First-principles data

HSE06 predicts that substitutional chlorine on the oxygen site in cubic Ge(SeO3)2 in No. 205 has a transition level above valence band (+1/0) of 2.88 eV, a transition level below conduction band (+1/0) of 2.21 eV, a transition level above valence band (0/-1) of 4.09 eV and a transition level below conduction band (0/-1) of 1.01 eV.

r²SCAN predicts that the (10-10) hexagonal Hf5Si3 surface in No. 193 (Hf termination above Hf and Si and, on the other side, HfSi termination above Hf) has a mean surface energy of 2.34 J/m² and a mean tensile surface stress averaged over directions of 1.1 N/m.